DFT results

Compound & Case & Theory & Remark & Bader charge of Si (ground state) [e] & Bader charge of Si (with the core hole, counting its charge) [e] & Adsorbate's gain of Bader electrons with the core hole (which overstates the charge transfer) \\
\hline
a-InGaZnO4 (6.9 OH/nm²) & Si atom (in C3H9Si; bonded to 3 C, and to O of the surface) of the adsorbed product of the step O-H* + SiMe3(NMe2) → O-SiMe3* + HNMe2, coverage 0.86 × 10¹⁴ cm⁻² & r²SCAN on r²SCAN+rVV10 geometries & one small patch, and a learned potential made the glass; the surface is metastable, as it has a lower form; the product may have lower forms & 2.91 & 2.27 & 0.24 \\